DFT results

When NiTiO3 (space group P1) is calculated with r²SCAN+U, the formation energy is -2.46 eV/atom. In experiments on NiTiO3 (R-3), the formation enthalpy is -287.35 kcal/mol (298 K). We ran r²SCAN on orthorhombic PbTiS3 (space group Pnma) and found that its mean Bader basin volume (Pb) is 23.8 Å³, its mean Bader basin volume (Ti) is 9.0 Å³ and its mean Bader basin volume (S) is 25.9 Å³. We ran r²SCAN on trigonal NbWMn4 (space group P-3m1) and found that its states at the Fermi level is 0.71 per eV per atom. When Ag2CuSiS4 (space group I-4) is calculated with r²SCAN, the elastic constant (C11) is 88.0 GPa, the elastic constant (C12) is 69.8 GPa, the elastic constant (C13) is 61.7 GPa, the elastic constant (C33) is 82.2 GPa, the elastic constant (C44) is 21.0 GPa and the elastic constant (C66) is 27.1 GPa.